Simulation summary

[HISS+SOC] Zr₂Se₃Te, atomically thin sheet: valence band maximum below the vacuum level = 5.83 eV